Q: What does GGA-PBEsol give for orthorhombic Zn₄SeTe₃ (Cmmm)?
A: The density is 6.949 g/cm³, the mean distance to the nearest neighbour is 2.745 Å, the lattice constant a is 7.973 Å, the lattice constant b is 11.18 Å, the lattice constant c is 3.879 Å and the mean distance from the Zn site to its 6 nearest neighbours is 2.787 Å.